Simulation summary

mBJ run on scandium gallium aluminum nitride (ScGa2AlN4) [P-42m], C replacing N, 25% C doping finished: M_tot per cell = 1 μ_B, largest single-site spin moment (m_max) = 0.394 μ_B
PBE run on M'-YTaO4 [P2/c], neutral H interstitial, 24-atom cell finished: M_tot per cell = 1 μ_B
LDA run on boron nitride [P-6m2], neutral vacant N site (site 1 of 2), supercell size: 36 atoms finished: M_tot per cell = 0.905 μ_B, largest single-site spin moment (m_max) = 0.175 μ_B
PBE run on calcite-type iron borate [R-3c], neutral O self-interstitial, supercell size: 40 atoms finished: M_tot per cell = 0.000 μ_B, largest single-site spin moment (m_max) = 4.087 μ_B
LDA run on tetragonal scheelite bismuth vanadate, neutral vanadium self-interstitial, supercell size: 24 atoms finished: M_tot per cell = 3 μ_B, largest single-site spin moment (m_max) = 1.050 μ_B
LDA run on barium titanate [Pmm2], Nb replacing Ti, -1% equibiaxial strain parallel to (100), Nb doping level 25% (remark: doubtful) finished: M_tot per cell = 0.000 μ_B, largest single-site spin moment (m_max) = 0.000 μ_B
HSE06 run on Al6P5As [Pmm2], neutral P vacancy (site 2 of 3), 24-atom cell (remark: doubtful) finished: M_tot per cell = 0.500 μ_B, largest single-site spin moment (m_max) = 0.039 μ_B
PBEsol run on alpha-cristobalite silica [P4_12_12], neutral vacant Si site, supercell size: 24 atoms finished: M_tot per cell = 4 μ_B
PBE+D3(BJ) run on ordered Ge1.5Si1.5N4 [C2], B replacing Ge (site 1 of 2), 1/6 substitution finished: M_tot per cell = 1 μ_B, largest single-site spin moment (m_max) = 0.117 μ_B
HSE06 run on lithium hafnate [C2/m], Nb replacing Hf, 25% Nb doping (remark: doubtful) finished: M_tot per cell = 0.998 μ_B, largest single-site spin moment (m_max) = 0.796 μ_B
PBEsol run on TiAsCl, neutral vacant Cl site in a sheet, supercell size: 36 atoms (remark: doubtful: the moment doesn't fit the electron count, so bands are partly filled on this k-mesh) finished: M_tot per cell = 0.504 μ_B, largest single-site spin moment (m_max) = 0.045 μ_B
WC run on WMo3Se2Te6 [P-6m2], I replacing Se, 1/6 substitution (remark: doubtful: the moment doesn't fit the electron count, so bands are partly filled on this k-mesh) finished: M_tot per cell = 0.611 μ_B, largest single-site spin moment (m_max) = 0.114 μ_B
PBE run on CrTaO4 [Cmmm], Sn substituting for Ta, under -3% of biaxial strain in the (001) plane ({001} on the underlying tetragonal axes), 1 in 4 finished: M_tot per cell = 11 μ_B, largest single-site spin moment (m_max) = 2.613 μ_B
PBE run on yttrium calcium selenide (Y2CaSe4) [I4_1/amd], Hf replacing Y, 1/8 substitution (remark: doubtful: the moment doesn't fit the electron count, so bands are partly filled on this k-mesh) finished: M_tot per cell = 0.668 μ_B, largest single-site spin moment (m_max) = 0.219 μ_B
r2SCAN run on rutile manganese(II) fluoride [P4_2/mnm], neutral H at an interstitial site, supercell size: 24 atoms (remark: doubtful: the cell's symmetry or starting geometry may have kept it from a lower structure) finished: M_tot per cell = 0.041 μ_B
PBEsol run on ordered Ge0.25Si0.75O2 [C2], neutral F at an interstitial site, supercell size: 24 atoms finished: M_tot per cell = 1 μ_B, largest single-site spin moment (m_max) = 0.351 μ_B
r2SCAN run on Sb4SSe2Te3, As replacing Se (6-fold site) in a sheet, 1/4 substitution (remark: doubtful) finished: M_tot per cell = 0.336 μ_B, largest single-site spin moment (m_max) = 0.061 μ_B
PBE run on cobalt carbonate [R-3c], Fe replacing Co, 1/8 substitution (remark: doubtful: the moment doesn't fit the electron count, so bands are partly filled on this k-mesh) finished: M_tot per cell = 1.302 μ_B, largest single-site spin moment (m_max) = 3.698 μ_B
LDA run on hafnium tetrachloride [P-1], Se replacing Cl (2-fold site), 1/24 substitution finished: M_tot per cell = 1 μ_B, largest single-site spin moment (m_max) = 0.722 μ_B
PBEsol run on orthorhombic magnesium silicon nitride [Pna2_1], Ga replacing Si, 1/8 substitution (remark: doubtful: the moment doesn't fit the electron count, so bands are partly filled on this k-mesh) finished: M_tot per cell = 0.661 μ_B, largest single-site spin moment (m_max) = 0.076 μ_B
PBEsol+D3(BJ) run on ordered Cd0.5Zn0.5Te [R3m], neutral vacant Zn site, supercell size: 28 atoms (remark: doubtful) finished: M_tot per cell = 0.265 μ_B, largest single-site spin moment (m_max) = 0.057 μ_B
rVV10 run on rhombohedral chromium(III) chloride, neutral vacant Cr site, supercell size: 32 atoms (remark: doubtful) finished: M_tot per cell = 0.397 μ_B, largest single-site spin moment (m_max) = 2.546 μ_B
LAK run on calcium magnesium fluoride (CaMgF4) [P4/mmm], Ag replacing Ca, 1/4 substitution finished: M_tot per cell = 1 μ_B, largest single-site spin moment (m_max) = 0.603 μ_B
LDA run on In4AlGaN6 [Cm], neutral In vacancy (site 1 of 4), 36-atom cell finished: M_tot per cell = 2.995 μ_B, largest single-site spin moment (m_max) = 0.710 μ_B